{"formula": "Cs4HBr3", "sg": "Cmmm, No. 65", "case": "Te_{Br} (site 1 of 2), doped with 5.56% tellurium", "xc": "HSE06", "calculated largest energy gap near the Fermi level [eV]": 2.892, "calculated energy gap between occupied and unoccupied states [eV]": 1.063, "net spin magnetization integrated over the cell [μ_B]": 1, "maximum local spin moment [μ_B]": 0.827}